First-principles data

Hf8Ga2SiGe in P422 / LDA (VWN) / DOS within ~0.4 eV of EF 0.812 states/eV per atom
monoclinic Sc3HfZr2Ni6 in C2/m, No. 12, under biaxial strain of +1% in the (001) plane / DFT (PBEsol) / DOS within ~0.4 eV of EF 0.887 states/eV per atom / total energy per atom referenced to zero strain 1.642 meV/atom / mean in-plane stress (negative in compression) 1.638 GPa
Ti2Ta5W in C2 / DFT (PBEsol) / DOS within ~0.4 eV of EF 1.307 states/eV per atom / polycrystalline shear modulus in the Voigt-Reuss-Hill approximation 62.98 GPa / VRH Young's modulus 170.2 GPa / highest Γ-point phonon frequency of the simulation cell 232.0 1/cm / ΔE_mix vs. Immm TiW3 and Immm TiTa3 -12.67 meV/atom / ν_VRH 0.351
TiMnAu4 in Cmmm / LDA (VWN) / DOS within ~0.4 eV of EF 0.502 states/eV per atom / spin polarization around the Fermi energy 16.10 % / max. atomic spin moment ms 3.946 Bohr magnetons
orthorhombic Hf2MoIn in Cmmm, No. 65 / DFT-LDA / DOS within ~0.4 eV of EF 0.595 states/eV per atom
La4Pt4SbAs3 in Imm2 / DFT (PBEsol) / DOS within ~0.4 eV of EF 0.408 states/eV per atom / highest Γ-point phonon frequency of the simulation cell 232.2 1/cm
tetragonal ScNbSn in P4/nmm, No. 129 / HISS+SOC / DOS within ~0.4 eV of EF 0.621 states/eV per atom
NbO2 in R3m / vdW-DF2 / DOS within ~0.4 eV of EF 0.638 states/eV per atom
rhombohedral Ge3InGaTe6 in R3m, No. 160, at the lattice parameters of Ge3BiGaTe6 / rVV10 / DOS within ~0.4 eV of EF 0.345 states/eV per atom
cubic TaAu in Pm-3m, No. 221, (1+1) SL / WC / DOS within ~0.4 eV of EF 1.202 states/eV per atom
orthorhombic SrZn2 in Imma, No. 74, at the lattice parameters of SrAl2 / HSE06 hybrid DFT / DOS within ~0.4 eV of EF 0.550 states/eV per atom
Hf2WPd in Cmmm / DFT (PBEsol) / DOS within ~0.4 eV of EF 0.685 states/eV per atom